{"formula": "amorphous ternary oxide containing gallium and zinc in a mole ratio of 1 to 1", "case": "O atom (bonded to 2 Ga and 1 Zn; 3.04 Å from the defect) at interstitial H (charge +1; as a hydroxyl; nearest metals Ga at 2.3 Å, Zn at 2.4 Å, Zn at 2.5 Å, Ga at 2.7 Å and Ga at 2.8 Å)", "xc": "HSE06 on r2SCAN geometries", "remark": "such values missed their lab check; a learned potential made the glass", "electric quadrupole coupling constant C_Q of the O-17 nucleus [MHz]": 4.59}
{"formula": "4H-silicon carbide", "case": "B–Mg complex (B_Si–Mg_Si), Si_k–Si_k site pair, M(q = -1) = 2 μ_B, M(q = -2) = 1 μ_B", "xc": "DD-r2SCAN", "remark": "the spin is unsure", "(1-/2-) double acceptor level above the valence band [eV]": 1.20, "(1-/2-) double acceptor level below the conduction band [eV]": 2.30}
{"formula": "Ge–Si bond oxidation by peracetic acid in water (Ge(OH)F2–SiH3 cluster model of SiGe)", "case": "3 additional explicit water molecules, 1 M etchant, stepwise oxidation", "xc": "r2SCAN-D4/SMD//B3LYP-D4", "remark": "this method missed its lab check; the change with temperature is unreliable; B3LYP-D4 and ωB97M-V disagree, so the saddle may be misplaced; ωB97M-V's barriers for Ge and SiGe are far above those from measured etch rates", "log10 k (Eyring, per bond, k in s⁻¹, 80 °C, 1 M etchant)": 6.8}
{"formula": "CNH_ads → CN_ads + H_ads on aluminum-terminated NiAl(100)", "xc": "r2SCAN+rVV10//rev-vdW-DF2", "remark": "the same calculation in rev-vdW-DF2 missed its lab check", "activation energy from the adsorbed reactant [eV]": 1.82}
{"formula": "amorphous InGaZnO_x (In/Ga/Zn molar ratio 1/1/2)", "case": "O atom (bonded to 2 In, 1 Ga and 1 Zn; 2.99 Å from the defect) at an O vacancy holding one H (charge -1; as H on metal; the missing O was bonded to 1 In, 1 Ga and 2 Zn; nearest metals In at 2.0 Å, Zn at 2.0 Å, Zn at 2.1 Å, Ga at 2.2 Å and Zn at 3.4 Å)", "xc": "LAK on r2SCAN geometries", "remark": "such values missed their lab check; a learned potential made the glass; metals trap two of the electrons, and in HSE06 such forms are almost never as stable as charge +1", "electric quadrupole coupling constant C_Q of the O-17 nucleus [MHz]": -1.91}
{"formula": "decomposition of surface-bound SiH2Cl2 to surface-bound SiHCl2 and H on Si-terminated CoSi2(111) bearing a Cp precoverage of 4.0 per nm²", "case": "supercell area of 1.49 nm²", "xc": "harmonic transition-state theory on optB88-vdW//rev-vdW-DF2", "remark": "the same calculation in rev-vdW-DF2 missed its lab check on clean surfaces' barriers; the layer has a lower arrangement that the search missed; the layer rearranges into a higher form than its reference, and a lower one may exist", "200 °C forward rate constant, log10(k/s⁻¹)": -0.1, "300 °C forward rate constant, log10(k/s⁻¹)": 1.8, "400 °C forward rate constant, log10(k/s⁻¹)": 3.1, "log10 of the reactive sticking coefficient at 300 °C, neglecting site blocking by the layer": -9.2}
{"formula": "diplatinum silicide", "sg": "I4/mmm", "case": "unsupported 2.96-nm-thick nanosheet with (101) faces, made, 27 atomic layers thick, Pt surface and Si subsurface layers on each side, 0.82 Å apart before relaxation", "xc": "RPBE on rescaled r2SCAN geometries", "electronic density of states at the Fermi energy, N(EF) [states/(eV atom)]": 0.273}
{"formula": "a single W adatom on Ta(110) under 1.5% of biaxial tension", "xc": "transition-state theory on PBEsol with r2SCAN+rVV10's prefactor", "remark": "not checked against measurements", "hopping rate per path in the easiest direction at 25 °C [s⁻¹]": 0.0072, "hopping rate per path in the easiest direction at 100 °C [s⁻¹]": 5.9, "hopping rate per path in the easiest direction at 250 °C [s⁻¹]": 12000, "hopping rate per path in the easiest direction at 400 °C [s⁻¹]": 860000}
{"formula": "InGaZnO4 quenched into the amorphous state at 270 K ps⁻¹", "case": "O atom (neighbours Ga at 1.83 Å (which has 4 O), Ga at 1.84 Å (4 O), In at 2.17 Å (5 O)), non-defective cell, melt-quench realization 6, spectrum broadened by 1 eV, photon energies calibrated using the experimental ZnO peak", "xc": "LAK with a full core hole on r2SCAN geometries", "remark": "not checked against measurements; a learned potential made the glass", "O K-edge σ_abs at peak 1 of 2 [Mb]": 0.96, "maximum cross-section σ_max of O K-edge absorption peak 2 of 2 [Mb]": 1.01}
{"formula": "β-silicon nitride", "case": "Al–C complex (Al_Si–C_Si), N↑ − N↓ equivalent to 1 μB at q = 0 and 0 μB at q = -1, higher-lying local minimum at q = 0", "xc": "HISS", "remark": "such values missed their lab check", "emission linewidth at 0 K for electron capture by the 0 charge state [eV]": 0.70}
{"formula": "O vacancy near the SiO2/Si0.75Ge0.25(001) interface, with Si0.75Ge0.25 strained to Si", "case": "0.4 Å from interface 1 in a-SiO2, coordinated by 2 Si", "xc": "TASK", "remark": "one site in one model; one charge is only metastable; the same calculation in HSE06 missed its lab check", "thermodynamic charge transition level ε(+2/+1) referenced to the Si0.75Ge0.25 valence band maximum [eV]": -0.22, "thermodynamic charge transition level ε(+2/0) referenced to the Si0.75Ge0.25 valence band maximum [eV]": -1.77, "thermodynamic charge transition level ε(+1/0) referenced to the Si0.75Ge0.25 valence band maximum [eV]": -3.32}
{"formula": "amorphous SiOₓ with x = 1.75 (modelled as Si40O70)", "case": "reaction Si-O + HBr → Si-Br + H-O of one molecule with one Si-O bond, at one 1.62 Å bond picked as typical, with the attacked Si bonded to 4 O, and the leaving O to 2 Si at an angle of 127° to the bond, in the product", "xc": "r2SCAN+rVV10", "remark": "the glass is a bond-switching model; the attacked bond doesn't fully break", "net atomic charge on the attacked Si (Bader) [e]": 3.14, "Bader charge on the leaving O atom [e]": -1.55, "Bader effective charge of the Br atom originating from the molecule [e]": -0.68, "net atomic charge of the transferred H from Bader analysis [e]": 0.70}